The reaction Ru(tmm)(CO)3 → Ru(tmm)(CO)2* + CO* (Ru(tmm)(CO)3 = tricarbonyl(trimethylenemethane)ruthenium) at a full inhibitor layer of trichloro(propyl)silane (bound by Si(nPr)Cl3 → SiC3H7Cl2* + Cl*; 2.0 per nm²), less one molecule per cell, on bare Cu(111) (1.48 nm² cell) was studied in rev-vdW-DF2//r2SCAN+rVV10 (remark: not checked against measurements; the inhibitors move aside, over an unknown barrier), where its adsorbed-product state energy with respect to the isolated reactants equals -0.91 eV.
H3O⁺-assisted Ge–Si bond oxidation by H2O2 in aqueous solution for the GeH2(SiH3)-SiH3 cluster model of SiGe (3 additional explicit water molecules, 1 M preassociated etchant, single-step oxidation) was studied in ωB97M-V/C-PCM//B3LYP-D4 (remark: this method missed its lab check; the change with temperature is unreliable; probably too high, as this functional overestimates saddles with a long O-O bond; ωB97M-V's barriers for Ge and SiGe are far above those from measured etch rates), where its common logarithm of the transition-state theory (TST) rate per bond per second with 1 molar pre-associated etchant at 80 °C equals -9.0.
Within transition-state theory on ωB97M-V//r2SCAN+rVV10, the reaction Si-H* + GaMe3 → Si-GaMe2* + CH4 (ligand exchange on a hydrogen-ended surface) on Si0.5Ge0.5 (100) (2x1, H termination, 1 H/dimer atom) (in-plane supercell area 1.22 nm²) (remark: not checked against measurements; one random arrangement of the alloy) is found to have a log₁₀ of the first-order rate constant for reaction from the adsorbed state, in s⁻¹, at 300 °C of 0.1 and a log₁₀ of the first-order rate constant for reaction from the adsorbed state, in s⁻¹, at 400 °C of 1.9.
Within hybrid DFT (HSE06), a Mn_{Si} center in 4H-SiC (4H polytype, charge -1, spin 2, on the quasi-cubic site of Si, about Cs symmetry, nucleus: Mn with 4 C at 2.01 to 2.04 Å, part of the defect and with the most spin) (remark: transition-metal guests' couplings missed their lab check; the orbital term is left out, and may be large) is found to have a principal value of A(⁵⁵Mn) with the smallest absolute value of -39.2 MHz, a ⁵⁵Mn principal HFCC A_ii (intermediate in magnitude) of -67.9 MHz, a largest-magnitude principal value of the ⁵⁵Mn hyperfine tensor of -115 MHz and a contact hyperfine coupling of manganese-55 arising from core spin polarization of -233 MHz.
Within r2SCAN+rVV10//rev-vdW-DF2, Me-amd adsorbed on Al/Sc-terminated Al3Sc(111) (Me-amd: N,N'-dimethylacetamidinate) (remark: the same calculation in rev-vdW-DF2 missed its lab check) is found to have a formation energy taking CH4(g), NH3(g) and H2(g) as reference states of 3.24 eV.
Within HSE06 + Boltzmann transport with a constant mean free path, CaIn2 (space group P63/mmc) (r2SCAN-relaxed structure) (remark: not checked against measurements) is found to have a transverse ordinary magnetoresistance Δρ/ρ_0 (three-axis mean, B × mean free path = 100 T·nm) of 1.7 %, a transverse ordinary magnetoresistance Δρ/ρ_0 (three-axis mean, B × mean free path = 1000 T·nm) of 91 %, a longitudinal orbital MR (three-axis average, field × mean free path = 100 T nm) of 0.28 % and a longitudinal orbital MR (three-axis average, field × mean free path = 1000 T nm) of 5.1 %.
Within transition-state theory on r2SCAN+rVV10, the reaction ethanedithiol → C2H5S2* + H* (by S-H scission; ethanedithiol = 1,2-ethanedithiol) on clean ruthenium (0001) surface (surface cell area 1.01 nm², p = 10 Pa) (remark: this method missed its lab check on sticking probabilities; an upper limit; no saddle was found) is found to have a log10 of the site-normalized net reaction rate in s⁻¹ at 150 °C, with competing channels neglected of 4.4, a log10 of the site-normalized net reaction rate in s⁻¹ at 250 °C, with competing channels neglected of 4.4, a log10 of the site-normalized net reaction rate in s⁻¹ at 350 °C, with competing channels neglected of 4.3 and a log10 of the site-normalized net reaction rate in s⁻¹ at 450 °C, with competing channels neglected of 4.3.
the gas-phase reaction Hf(SiH3)(OMe)3 → Hf(OMe)3 + SiH3 was studied in a collision-limit estimate on ωB97M(2)//PBE0-D3(BJ) (remark: not checked against measurements), where its upper-bound log10 k(p→∞) at 200 °C, with k in s⁻¹ equals -11.3, its upper-bound log10 k(p→∞) at 300 °C, with k in s⁻¹ equals -5.9 and its upper-bound log10 k(p→∞) at 400 °C, with k in s⁻¹ equals -2.1.
One HF molecule in a-SiO2 with OH:Si = 1:6 (Si36O75H6 cell) (at rest in the lowest-energy site of one cell, centered 2.38 Å from the nearest atom of the pristine glass, shortest contact H–O 1.56 Å) was studied in r2SCAN+rVV10 (remark: the glass is a bond-switching model), where its atoms-in-molecules (AIM) net molecular charge equals -0.04 e, its intramolecular bond length equals 0.975 angstrom, its maximum atomic displacement of the glass equals 1.02 angstrom and its strain energy E_strain of the host glass equals 0.12 eV.
Within scalar-relativistic CCSD(T), a free pair of neutral lithium and strontium atoms (lowest electronic state found, classical scattering, repulsive part of the potential, vs. center-of-mass energy) (remark: not checked against measurements; less sure, as one determinant describes the pair poorly) is found to have a σ_m at 100 eV of 2.16 Å², a σ_m at 300 eV of 1.04 Å², a σ_m at 1000 eV of 0.421 Å² and a σ_m at 3000 eV of 0.152 Å².
Within CCSD(T)//ωB97X-D3(BJ), the gas-phase ion-pair formation e⁻ + TiCpBr → TiBr⁺ + Cp⁻ + e⁻ (remark: not checked against measurements) is found to have a 0 K thermochemical limit for the reaction of 10.09 eV.
Within r2SCAN-D4//ωB97X-D3(BJ), gaseous RhCl2(OH)⁺ (doublet, cation of: dichloro(hydroxo)rhodium) is found to have a quartet–doublet electronic energy gap (E_Q − E_D) of 0.00 eV.
Within harmonic transition-state theory on rev-vdW-DF2, scission of Ir(CH2CHCH2)(CO)3* into Ir(CH2CCH2)(CO)3* and H* on the (011) face of IrSi terminated by Si (axes b < a < c) (remark: this method missed its lab check on barriers) is found to have a log10 of the forward rate constant in s⁻¹ at 200 °C of -0.1, a log10 of the forward rate constant in s⁻¹ at 300 °C of 2.2, a log10 of the forward rate constant in s⁻¹ at 400 °C of 3.9, a log10(k_rev/s⁻¹) at 300 °C, per site at unit coverages of -1.8 and a log10 of the reactive uptake coefficient per gas-surface collision at T = 300 °C of 0.0.
dissociative electron capture by ReI to give Re + I⁻ in the gas phase was studied in ωB97M-V//ωB97X-D3(BJ) (remark: not checked against measurements; a ground state's spin is unsure), where its 0 K thermochemical limit for the reaction equals -1.23 eV.
Within HSE06 ΔSCF on r2SCAN+rVV10 geometries, a C atom (bonded to 3 H and C) of intact adsorbed BuPO3H2 on hydroxylated monoclinic HfO2(-111) surface (2.3 terminal OH/nm², 2.3 bridging OH/nm²) (coverage = 0.76/nm2) (remark: not checked against measurements; at best metastable, as a reacted form is lower) is found to have a core-level C 1s binding-energy shift (relative to C bonded to 3 H and C in gaseous BuPO3H2) of -0.92 eV.
Within rev-vdW-DF2//r2SCAN+rVV10, the reaction Al(HCOO)* + F* + HCOOH(g) → Al(HCOO)2* + HF(g) at a top Al atom (originally bonded to 5 F) on AlF3 in amorphous form (1.39 nm² slab cell) (remark: not checked against measurements; a state may be metastable; one site of one small amorphous model) is found to have an energy of reaction for ligand uptake of 0.38 eV.
splitting of CH3CH* into co-products CH3* and CH* on the (0001) face of cobalt was studied in harmonic transition-state theory on RPBE//rev-vdW-DF2, where its log10 of the forward rate constant in s⁻¹ at 200 °C equals 1.3, its log10 of the forward rate constant in s⁻¹ at 300 °C equals 3.4, its log10 of the forward rate constant in s⁻¹ at 400 °C equals 4.8 and its log10(k_rev/s⁻¹) at 300 °C, per site at unit coverages equals 3.8.
Within DD-PBE0, nitrogen incorporated in place of oxygen in a low-density amorphous InGaZnO4 network (mass density 4.75 g/cm³) (first shell of the O site before the defect is introduced: Ga at 1.80 Å, Zn at 1.91 and 2.10 Å) (remark: a learned potential made the glass; not checked against measurements, and a related check on crystals missed; one site in one model) is found to have a transition level ε(1+/1-) measured down from the CBM of 1.59 eV and a transition level ε(1+/1-) measured from the VBM of 2.67 eV.
Within PBE0-D3(BJ), the gas-phase reaction Ti2Br8 → 2 TiBr4 (remark: not checked against measurements) is found to have a 298 K dissociation enthalpy of 16.3 kJ/mol and an entropy change of the reaction at 298 K and 1 bar of 139 J/(mol K).
Tricarbonyl(trimethylenemethane)ruthenium adsorbed on a full inhibitor layer of trimethoxy(propyl)silane (bound by Si(nPr)(OMe)3 → SiC6H15O3* + ½ H2; 1.8 per nm²), less one molecule per cell, on clean platinum (111) surface (in-plane cell area 1.67 nm²) was studied in optB88-vdW//r2SCAN+rVV10 (remark: not checked against measurements), where its molecular E_ads, negative for exothermic adsorption equals -3.29 eV.
Within transition-state theory on PBE0-D3(BJ), the gas-phase reaction P(vinyl)3 → PH(vinyl)2 + C2H2 (remark: not checked against measurements) is found to have a log10 of the high-pressure-limit unimolecular rate constant k∞ in s⁻¹ at 200 °C of -18.0, a log10 of the high-pressure-limit unimolecular rate constant k∞ in s⁻¹ at 300 °C of -12.5 and a log10 of the high-pressure-limit unimolecular rate constant k∞ in s⁻¹ at 400 °C of -8.7.
Within HSE06 on r2SCAN geometries, an O atom (bonded to 1 In and 3 Zn at 1.91 to 2.18 Å) (the lower in coupling of 2 such) in amorphous In-Zn oxide (In:Zn = 1:2) (defect-free, quenched sample 1) (remark: such values missed their lab check; a learned potential made the glass; the sign means little, as η is near 1) is found to have a C_Q(¹⁷O) of -1.50 MHz.
Within r2SCAN+rVV10, Co4 cluster on Mo(110) (most stable cluster geometry obtained, surface reaction not included) (remark: this method missed its lab check) is found to have an energy released per atom when isolated adatoms aggregate into the cluster (positive if exothermic) of 0.28 eV, a ΔE for detaching one adatom to infinite separation on the surface of 0.54 eV, an E_b/n relative to isolated gas-phase atoms (positive = bound) of 4.51 eV and a fragmentation energy into adsorbed clusters of 2 and 2 atoms of 0.58 eV.
A C_{i} center in InSb was studied in DD-RSH-CAM (remark: a lower state may be missing; a further charge may be stable; this method missed its lab check), where its highest stable charge state equals 1 e and its lowest stable charge state equals 0.00 e.